Simulation summary

| compound | symmetry | functional | remark | energy relative to the composition-weighted average of Mo₃Pt and Ta₃Pt in their Pm-3n forms [meV per atom] |
|---|---|---|---|---|
| Mo₃Pt₂Ta₃ | R32 | optB86b-vdW | doubtful | -49.03 |